DFT results

## hafnium dioxide (Pca2<sub>1</sub>), Sr-for-Hf substitution complexed with a H interstitial
r²SCAN results
remark: the host may rearrange around Sr_Hf–H_i(+1)
metastable (+1/0) thermodynamic transition level above the valence band edge: 0.12 eV

## CsDyS<sub>4</sub> (P4/nbm)
r²SCAN+rVV10 results
closest S–S contact distance: 2.11 Å
NN Dy–S separation: 2.84 Å
NN Cs–S separation: 3.56 Å

## 4H-carborundum, Co diffusing interstitially, net charge 0, unpaired electrons: 1
r²SCAN results
ΔE<sub>m</sub> for migration in the (0 0 1) plane: 1.86 eV
upper limit of the migration energy for three-dimensional diffusion: 2.54 eV

## CA2 (C2/c)
r²SCAN results
calculated min. direct gap: 4.77 eV

## wurtzite ZnO (P63mc), Ga on Zn's site next to S on O's site
r²SCAN results
E<sub>bind</sub> ((Ga<sub>Zn</sub>-S<sub>O</sub>)<sup>+1</sup> formed from Ga<sub>Zn</sub><sup>+1</sup> + S<sub>O</sub><sup>0</sup>, energy released on pairing): -0.19 eV

## AsInSe<sub>3</sub> (C2/m), Se-on-As antisite
HSE06 results
remark: further charges may be stable
(0/-1) thermodynamic transition level above the valence band edge: 0.49 eV
(0/-1) thermodynamic transition level below the conduction band edge: 0.38 eV

## GaHfPd (P-62c), (11-22) surface, top layer Pd, then Ga
r²SCAN results
electron work function: 4.42 eV

## antifluorite dimagnesium stannide, neutral Mg vacancy, Mg-rich
r²SCAN results
formation energy E<sub>f</sub>: 1.01 eV

## 4H-tin(IV) sulfide (P6<sub>3</sub>mc), Fe-for-Sn substitution
r²SCAN+rVV10 with HSE06 band edges results
number of unpaired spins in charge state +1: 3
number of unpaired spins in charge state 0: 2
number of unpaired spins in charge state -1: 1

## rutile GeO2 (P42/mnm), (100) surface, ending in O over Ge, from the bulk band edges
r²SCAN results
electron affinity: 6.12 eV

## enstatite (magnesium metasilicate), F-for-O substitution, Wyck. 8c, x/a = 0.19, y/b = 0.57, z/c = 0.98
r²SCAN with HSE06 band edges results
ZPL for capture of a valence-band hole (initial charge state -1): 5.47 eV
lattice relaxation energy for hole capture by the -1 charge state: 1.96 eV
mean phonon energy E<sub>ph</sub> for capture of a hole by the -1 charge state: 77 meV
lower bound on the HR factor for hole capture at charge -1: 25.5
ΔE<sub>b</sub> (classical, nonradiative hole capture, q = -1): 1.57 eV
vertical emission energy for radiative hole capture by the -1 state: 3.51 eV

## Tl3BiCl6 (P42/m), (101) surface, ending in half a plane of Tl over Cl and Tl
r²SCAN+rVV10 results
surface energy: 0.22 J/m2